Computed values

TeZn, +0.5% isotropic strain within the (001) plane | PBEsol | hole mass (harmonic mean over directions): 0.182 m_e | shear modulus (Hill average): 24.11 GPa | Young's modulus (Hill average): 62.49 GPa | energy relative to the unstrained cell: 0.064 meV/atom | Poisson's ratio (Hill average): 0.296 [experiment: unstrained TeZn (F-43m): shear modulus 23.5 GPa, Young's modulus 60 GPa (polycrystal, 298 K), Poisson's ratio 0.3; unstrained TeZn (zincblende, F-43m): hole mass 0.6 m_e]
rhombohedral Al4C3, pressurized to 15 GPa | r²SCAN | hole mass (harmonic mean over directions): 0.806 m_e
trigonal C2HfSi (P3m1, trigonal), -0.8% isotropic strain within the (0001) plane | optB88-vdW | hole mass (harmonic mean over directions): 0.662 m_e | energy relative to the unstrained cell: 1.409 meV/atom | mean in-plane stress, positive in tension: -2.203 GPa
cuprite Cu2O, pressurized to 4 GPa | TPSS | hole mass (harmonic mean over directions): 0.370 m_e [experiment: Cu2O (Pn-3m) at ambient pressure: hole mass 0.58 m_e (cyclotron resonance)]
trigonal MgO2Zn (P3m1, trigonal), +4.5% axial strain in the [0001] direction | r²SCAN (remark: doubtful) | hole mass (harmonic mean over directions): 0.881 m_e
zinc blende CdSe, +0.5% isotropic strain within the (001) plane | PBEsol | hole mass (harmonic mean over directions): 0.127 m_e | shear modulus (Hill average): 15.46 GPa | Young's modulus (Hill average): 42.08 GPa | energy relative to the unstrained cell: 0.146 meV/atom | mean in-plane stress, positive in tension: 0.196 GPa [experiment: CdSe (F-43m): Young's modulus 53 GPa (film, on GaSb (211)B substrate, nanoindentation); unstrained CdSe (P63mc): hole mass 0.6 m_e, shear modulus 15.3 GPa]
orthorhombic AlGaN2 (Pmc21, orthorhombic) | PBE | hole mass (harmonic mean over directions): 0.593 m_e
wurtzite ZnO (P63mc) | PBEsol | hole mass (harmonic mean over directions): 0.409 m_e [experiment: hole mass 0.59 m_e (wurtzite, single value)]